crystal; space group; theory; result
defect chalcopyrite CdIn2Te4; I-4; G₀W₀@r2SCAN (with r2SCAN's spin-orbit coupling added); "calculated lowest direct energy gap at the G0W0 level including spin–orbit interaction 1.60 eV; calculated minimum direct gap minus fundamental gap from G0W0 with spin-orbit coupling 0.00 eV"
VIr5P; P4/mmm; r2SCAN meta-GGA; net magnetization 0.00 μB per atom